Calculations on a surface Hf atom (bonded to 6 O, and to O of the adsorbate; 1.1 Å below the adsorbate-free surface's top heavy atom) beside intact adsorbed acetylacetone (enol) on hydroxyl-covered monoclinic HfO<sub>2</sub>(001) with a bridging OH density of 7.6 × 10¹⁴ cm⁻² (adsorbed at a surface density of 0.95 × 10¹⁴ per cm²) with r²SCAN+rVV10 (remark: at best metastable, as a reacted form is lower) yield a shortest Hf–O bond of 1.98 angstrom, a d<sub>max</sub>(Hf–O) of 2.28 angstrom and a Hf–O bond length to the adsorbate of 2.29 angstrom.